First-principles data

compound & space group & system & functional & result \\
\hline
ordered In$_{0.25}$Al$_{0.75}$S & P6$_{3}$mc, hexagonal & (0001) plane strained biaxially by +3%, remaining dimensions unchanged & HSE06+D3 & calculated E$_{g}$^dir 2.663 eV; mean in-plane normal stress in the tension-positive convention 3.531 GPa \\
Zn$_{7}$S$_{5}$Se$_{2}$ & C2/m, monoclinic & - & GGA-PBEsol & lowest ω$_{opt}$(Γ) (< 0 if imaginary) -85.63 1/cm \\